Simulation summary

[HSE06 on r2SCAN geometries] amorphous Ga-Zn-O with Ga:Zn = 5:1, Ga atom (neighbours O at 1.82, 1.84, 1.85 and 1.88 Å; nearest metal Zn at 2.91 Å; 4.97 Å from the defect) at an O vacancy holding two H (charge +1; as one H on metal and a hydroxyl; the missing O was bonded to 3 Ga; nearest metals Ga at 1.8 Å, Ga at 1.9 Å, Ga at 2.3 Å, Zn at 2.8 Å and Ga at 3.0 Å) (remark: a learned potential made the glass; this form is never the stable one in HSE06): s-orbital spin population in the atom's PAW sphere = 0.005 electrons, p-electron spin moment of the atom within its PAW sphere = 0.004 electrons, nd↑ − nd↓ in the atom's PAW sphere = 0.001 electrons
[B3LYP-D4/C-PCM] third transition state in the aqueous cleavage of the Si-Si bond of SiH2(OH)-SiH2PH2 (a cluster model of phosphorus-doped silicon) by HF2⁻, 3 further explicit waters, etchant at 1 mol/L, associative path; at this point: 3 H transfers: Si-Si bond distance (bond to the leaving group) = 3.964 Å, imag. freq. (abs. value) = 880 cm^-1
[ωB97M-V//PBE0-D3(BJ)] gas-phase reaction AlCl2(StBu) → AlCl2(SH) + Me2C=CH2 (remark: not checked against measurements): Δ‡H at 298 K (one step) = 198.7 kJ/mol, single-step barrier height in Gibbs free energy at 298 K and 1 bar = 191 kJ/mol, single-step barrier height in Gibbs free energy at 500 K and 1 bar = 186 kJ/mol, single-step barrier height in Gibbs free energy at 700 K and 1 bar = 182 kJ/mol
[r2SCAN-D4//ωB97X-D3(BJ)] gas-phase abstraction MoH2Cp2 + O → MoHCp2 + OH (remark: the same calculation in ωB97M-V missed its lab check on transition metals' reaction enthalpies): 298 K reaction enthalpy = -154.4 kJ/mol
[transition-state theory on r2SCAN+rVV10] a-Si3N4 with 4.3 NH2/nm² and 4.3 NH/nm², reaction N-H* + HfCl4 → N-HfCl3* + HCl at a full inhibitor layer of benzenethiol (bound by PhSH + NH2* → C6H5S* + NH3; 3.4 per nm²), less one molecule per cell,, A = 1.16 nm², P = 10 Pa (remark: not checked against measurements; its edge-sharing tetrahedra may be unusually reactive; one patch of a glass that a learned potential made; the slab has a lower form; with estimated vibrations): log10(net TOF / s⁻¹) at 150 °C, without competing reactions = -5.0, log10(net TOF / s⁻¹) at 250 °C, without competing reactions = -3.1, log10(net TOF / s⁻¹) at 350 °C, without competing reactions = -2.9
[DFT-LDA] wurtzite GaN co-doped with Li (2.08% of cation sites) and Ti (4.17% of cation sites), cell and ions relaxed to zero stress, single Ga45Ti2LiN48 SQS cell (remark: not checked against measurements): lattice constant a = 3.159 Å, unit-cell edge c = 5.136 Å
[DFT-LDA] ZrO2 in the tetragonal P42/nmc phase with 3.12% aluminum and 3.12% tantalum substitution on the cation sublattice, cell and ions relaxed to zero stress, single Zr30AlTaO64 SQS cell (remark: the same calculation in r2SCAN+rVV10 missed its lab check): total energy difference with respect to the polar Pca2_1 polymorph = 0.1 meV per formula unit
[CCSD(T)//ωB97X-D3(BJ)] gaseous ScCl2I, name: dichloroiodoscandium (remark: not checked against measurements): vertical IP = 10.05 eV, IP_ad = 9.77 eV, adiabatic electron affinity = 1.91 eV